Simulation summary

When Sr$_2$Se$_3$ (space group P-1) is calculated with DFT-LDA, the average electron effective mass is 0.29 m0.
We ran r2SCAN meta-GGA on Cu$_2$GaAlO$_4$ (space group P-3m1) (+0.8% biaxial strain in the (0001) plane) and found that its E(ε) − E(0) is 1.188 meV per atom and its ⟨σ$_∥$⟩ (tension positive) is 2.585 GPa.
When IrCr$_2$PO$_8$ (space group Cmmm) is calculated with r2SCAN meta-GGA (remark: doubtful), the formation energy is -1.88 eV atom⁻¹.
We ran r2SCAN meta-GGA on Ca$_8$Te$_3$SeH$_8$ (space group C2/m) and found that its computed band gap E$_g$ is 1.73 eV.
We ran DD-RSH-CAM on Ni3ZnO7 (space group R-3) (+1% biaxial strain in the (0001) plane) and found that its computed band gap E$_g$ is 2.90 eV.
We ran PET-OMAD-S (machine-learned potential) on Cd$_3$ZnTe$_4$ (space group C2/m) (remark: without LO-TO splitting) and found that its highest optical phonon frequency at Γ is 126 cm-1.
When Al6PSb5 (space group Pmmm) is calculated with HSE06 hybrid DFT, the mean density of states in a window of roughly ±0.4 eV centred on E$_F$ is 0.404 states/eV per atom.
When CsAgPdSe2 (space group Imm2) is calculated with TASK, the average electron effective mass is 0.40 m0.
When CoSn$_4$ (space group P4/nbm) (+0.5% biaxial strain in the (001) plane) is calculated with r2SCAN meta-GGA (remark: doubtful), the mean density of states in a window of roughly ±0.2 eV centred on E$_F$ is 0.480 states/eV per atom, the E(ε) − E(0) is 0.663 meV per atom and the ⟨σ$_∥$⟩ (tension positive) is 0.911 GPa.
When C6H12AgN2O8 (space group P-1) is calculated with r²SCAN+D3(BJ), the first-shell N bond distance (max.) is 1.347 Å.
When Cs6BiSbSe6 (space group R3m) (on the lattice of Cs6BiSbTe6) is calculated with DFT (PBEsol), the strong-absorption edge at α = 10 × 10⁴ cm⁻¹ is 2.404 eV, the spectral reflectance at 589 nm is 21.66 %, the refractive index at a wavelength of 589 nm is 2.736, the extinction coefficient k at 589 nm is 0.116, the refractive index at a wavelength of 193 nm is 1.345 and the extinction coefficient k at 193 nm is 1.370.
When Ti$_8$SiGeC$_4$S$_2$ (space group Imm2) is calculated with r2SCAN meta-GGA, the a is 3.134 Å, the b is 24.09 Å, the c-axis lattice parameter is 5.438 Å, the volumetric mass density is 4.820 g/cm³, the mean distance to the closest neighbouring atom is 2.254 Å and the shortest Ti–neighbor distance in the first coordination shell is 2.129 Å.
We ran r²SCAN+D3(BJ) on H$_3$Se$_2$ (space group P1) (at 1 GPa) and found that its average electron effective mass is 0.41 m0.
When manganese selenide (space group P6$_3$/mmc) is calculated with DFT (PBEsol) (remark: not the ground state), the longitudinal sound velocity v$_l$ (polycrystalline) is 3.760 km/s, the v$_t$ (polycrystal) is 2.229 km/s and the θ$_D$ from the mean sound velocity is 284.2 K. In the lab, MnSe (cubic, Fm-3m) shows a Debye temperature of 360 K.
When Ta$_3$PdAu$_2$ (space group P4/mmm) is calculated with r2SCAN meta-GGA, the volume per atom is 16.9 Å^3/atom.
We ran r2SCAN meta-GGA on WRu$_4$ (space group I4/m) and found that its volume per atom is 14.0 Å^3/atom.